1. rhombohedral Hf<sub>8</sub>C<sub>5</sub>N<sub>3</sub> (R-3m): r2SCAN+SOC electronic DOS in a window of about ±0.4 eV centered on the Fermi energy 0.193 states/eV per atom